DFT results

According to DFT (r2SCAN), an O atom (bonded to 2 Ga and 1 Zn; 3.40 Å from the defect) at an O vacancy (charge +2; the missing O was bonded to 1 Ga and 3 Zn; nearest metals Zn at 2.5 Å, Zn at 2.7 Å, Zn at 2.8 Å, Zn at 2.9 Å and Ga at 3.0 Å) in amorphous Ga-Zn-O with Ga:Zn = 1:2 (remark: such values missed their lab check; a learned potential made the glass; includes a lasting rearrangement of the glass) has a quadrupole coupling C_Q of ¹⁷O of 4.55 MHz and a field-gradient asymmetry η of 0.64.
At the LAK on r²SCAN geometries level, an O atom (bonded to 2 In and 1 Ga; 3.38 Å from the defect) at an O vacancy with one H 2.6 Å away (charge -1; as H on metal; the missing O was bonded to 1 In, 1 Ga and 1 Zn; the metals nearest to the vacant site are In at 1.5 Å, Ga at 1.6 Å, Ga at 2.6 Å, Ga at 3.5 Å and Ga at 3.6 Å) in amorphous InGaZnO4 (remark: such values missed their lab check; a learned potential made the glass; the structure isn't a minimum in HSE06; metals trap two of the electrons, and in HSE06 such forms are almost never as stable as charge +1) shows a quadrupole coupling C_Q of ¹⁷O of 4.54 MHz.
According to LAK on r²SCAN geometries, an O atom (bonded to 3 Ga; 2.94 Å from the defect) at an O vacancy (charge 0; the missing O was bonded to 3 Ga; nearest metals Ga at 2.2 Å, Ga at 2.3 Å, Ga at 2.3 Å, Zn at 2.8 Å and Ga at 3.1 Å) in a-InGaZnO (In:Ga:Zn = 1:4:1) (remark: such values missed their lab check; a learned potential made the glass; includes a lasting rearrangement of the glass) has a quadrupole coupling C_Q of ¹⁷O of 5.94 MHz.
At the LAK on r²SCAN geometries level, an O atom (bonded to 1 In and 3 Zn; to 1 In and 2 Zn without the defect; 3.52 Å from the defect) at an O vacancy (charge +2; the missing O was bonded to 2 In and 2 Zn; nearest metals In at 2.4 Å, In at 2.4 Å, Zn at 2.5 Å, Zn at 2.5 Å and Zn at 2.8 Å) in amorphous In-Zn-O with In:Zn = 1:2 (remark: such values missed their lab check; a learned potential made the glass; includes a lasting rearrangement of the glass) shows a quadrupole coupling C_Q of ¹⁷O of 3.71 MHz.
According to HSE06 on r²SCAN geometries, an O atom (bonded to 2 In and 1 Ga at 1.81 to 2.16 Å) in amorphous In-Ga-O with In:Ga = 3:1 (quenched, defect-free, sample ID 7) (remark: such values missed their lab check; a learned potential made the glass) has a quadrupole coupling C_Q of ¹⁷O of 5.75 MHz.
According to DFT (r2SCAN), an O atom (bonded to 2 Ga and 2 Zn; 3.95 Å from the defect) at interstitial H (charge -1; as a hydroxyl; nearest metals Ga at 2.3 Å, Zn at 2.4 Å, Ga at 2.6 Å, Ga at 3.1 Å and Zn at 3.2 Å) in amorphous Ga-Zn oxide (Ga:Zn = 5:1) (remark: such values missed their lab check; a learned potential made the glass; metals trap two of the electrons) has a quadrupole coupling C_Q of ¹⁷O of -3.40 MHz and a field-gradient asymmetry η of 0.79.
At the HSE06 on r²SCAN geometries level, an O atom (bonded to 2 In, 1 Ga and 1 Zn; 3.99 Å from the defect) at interstitial H (charge +1; as a hydroxyl; nearest metals Zn at 2.4 Å, In at 2.5 Å, Zn at 2.7 Å, In at 2.8 Å and Ga at 2.8 Å) in a-InGaZnO (In:Ga:Zn = 3:1:2) (remark: such values missed their lab check; a learned potential made the glass; the sign means little, as η is near 1) shows a quadrupole coupling C_Q of ¹⁷O of -2.28 MHz.
At the DFT (r2SCAN) level, an O atom (bonded to 3 In and 1 Zn at 2.01 to 2.23 Å) in a-InGaZnO (In:Ga:Zn = 5:1:6) (quenched, defect-free, sample ID 7) (remark: such values missed their lab check; a learned potential made the glass) shows a quadrupole coupling C_Q of ¹⁷O of -2.24 MHz and a field-gradient asymmetry η of 0.22.
At the DFT (r2SCAN) level, an O atom (bonded to 1 In, 1 Ga and 1 Zn; 2.83 Å from the defect) at an O vacancy holding two H (charge 0; as two H on metals; the missing O was bonded to 1 In, 1 Ga and 1 Zn; nearest metals Zn at 1.8 Å, Ga at 2.1 Å, In at 2.6 Å, Ga at 3.1 Å and Ga at 3.2 Å) in a-InGaZnO (In:Ga:Zn = 1:2:1) (remark: such values missed their lab check; a learned potential made the glass) shows a quadrupole coupling C_Q of ¹⁷O of 5.92 MHz and a field-gradient asymmetry η of 0.32.
At the DFT (r2SCAN) level, an O atom (bonded to 3 Ga; to 1 In and 2 Ga without the defect; 3.76 Å from the defect) at an O vacancy with two H 4.0 and 5.8 Å away (charge +2; as one H on metal and a hydroxyl; the missing O was bonded to 3 Ga; the metals nearest to the vacant site are Ga at 2.1 Å, Ga at 2.2 Å, Ga at 2.6 Å, Ga at 2.8 Å and Ga at 3.0 Å) in amorphous In-Ga-O with In:Ga = 1:5 (remark: such values missed their lab check; a learned potential made the glass; includes a lasting rearrangement of the glass) shows a quadrupole coupling C_Q of ¹⁷O of 5.87 MHz and a field-gradient asymmetry η of 0.26.
According to LAK on r²SCAN geometries, an O atom (bonded to 4 In; 3.27 Å from the defect) at interstitial H (charge -1; as H on metal; nearest metals In at 1.8 Å, In at 2.1 Å, Zn at 3.0 Å, In at 3.1 Å and In at 3.4 Å) in amorphous In-Ga-Zn oxide (In:Ga:Zn = 4:1:1) (remark: such values missed their lab check; a learned potential made the glass; usually not the lowest form at this charge) has a quadrupole coupling C_Q of ¹⁷O of 2.29 MHz.
According to HSE06 on r²SCAN geometries, an O atom (bonded to 2 Ga and 2 Zn at 1.89 to 2.14 Å) in amorphous Ga-Zn-O with Ga:Zn = 1:1 (quenched, defect-free, sample ID 7) (remark: such values missed their lab check; a learned potential made the glass) has a quadrupole coupling C_Q of ¹⁷O of -3.42 MHz.
According to HSE06 on r²SCAN geometries, an O atom (bonded to 2 In and 2 Ga at 1.89 to 2.29 Å) (the higher in coupling of 2 such) in amorphous In-Ga-O with In:Ga = 1:1 (quenched, defect-free, sample ID 8) (remark: such values missed their lab check; a learned potential made the glass) has a quadrupole coupling C_Q of ¹⁷O of 2.92 MHz.
According to DFT (r2SCAN), an O atom (bonded to 1 In and 2 Ga at 1.84 to 2.16 Å) (the higher in coupling of 2 such) in amorphous In-Ga oxide (In:Ga = 1:2) (defect-free, quenched sample 5) (remark: such values missed their lab check; a learned potential made the glass) has a quadrupole coupling C_Q of ¹⁷O of 6.06 MHz and a field-gradient asymmetry η of 0.28.
According to HSE06 on r²SCAN geometries, an O atom (bonded to 1 In and 3 Zn; to 1 In and 4 Zn without the defect; 3.22 Å from the defect) at an O vacancy with one H 3.9 Å away (charge -1; as H on metal; the missing O was bonded to 1 In and 3 Zn; the metals nearest to the vacant site are Zn at 1.5 Å, Zn at 1.7 Å, Zn at 1.8 Å, Zn at 2.6 Å and Zn at 2.9 Å) in amorphous In-Zn-O with In:Zn = 1:3 (remark: such values missed their lab check; a learned potential made the glass; metals trap two of the electrons, and in HSE06 such forms are almost never as stable as charge +1) has a quadrupole coupling C_Q of ¹⁷O of -3.50 MHz.
According to DFT (r2SCAN), an O atom (bonded to 1 Ga and 2 Zn; 2.57 Å from the defect) at an O vacancy holding two H (charge 0; as two H on metals; the missing O was bonded to 2 In and 2 Zn; nearest metals In at 2.1 Å, Zn at 2.3 Å, In at 2.4 Å, Zn at 2.6 Å and Zn at 3.7 Å) in a-InGaZnO (In:Ga:Zn = 5:1:3) (remark: such values missed their lab check; a learned potential made the glass) has a quadrupole coupling C_Q of ¹⁷O of 5.24 MHz and a field-gradient asymmetry η of 0.41.